First-principles data

TiC3O8 [C2/m] by DFT-PBE → density 3.002 g/cm³, mean distance to the nearest neighbour 1.552 Å, lattice constant b 4.725 Å, mean distance from the C site to its 6 nearest neighbours 1.818 Å